Task: estimate the TASK on r2SCAN geometries result for BP (F-43m) with C replacing 1.56% of the P atoms (6.7×10²⁰ cm⁻³) (neutral dopants in a periodic supercell, undoped r2SCAN lattice parameters, without SOC) (remark: not checked against measurements).
Answer: EV − EF 0.257 eV and conduction band edge energy measured from the Fermi level 1.724 eV